Formula & Space group & Method & B$_0$ [GPa] & measured \\
\hline
TiNi6Pt4ZnAl8 & I4/mmm & r2SCAN meta-GGA & 190 & - \\
ScAsS & Pnma & r2SCAN meta-GGA & 54 & - \\
orthorhombic Ca1 Gd2 S6 Th1 & Pmn2$_1$ & r2SCAN meta-GGA & 80 & - \\
rhombohedral Mg1 N2 Sn1 & R$\bar{3}$m & r2SCAN+rVV10 & 181 & - \\
tetragonal Ca1 O4 W1 & I4$_1$/a & r2SCAN meta-GGA & 84 & bulk modulus = 78 GPa \\
LiZn3InS5 & I-4 & r2SCAN+rVV10 & 63 & - \\
tetragonal Mg1 Ru1 Si2 Sr2 & P4/nmm & r2SCAN meta-GGA & 52 & - \\
triclinic Al7 Li3 Mg1 Sb4 Te8 Zn1 & P1 & r2SCAN+rVV10 & 40 & - \\
PbSn7Te8 & Fm-3m & r2SCAN+rVV10 & 46 & - \\
orthorhombic C3 F4 & Pbcn & r2SCAN+rVV10 & 16 & - \\
CrB-type NiB & - & r2SCAN meta-GGA & 278 & - \\
cubic Be1 Ru1 Si1 Zr1 & F$\bar{4}$3m & DFT (PBEsol) & 187 & - \\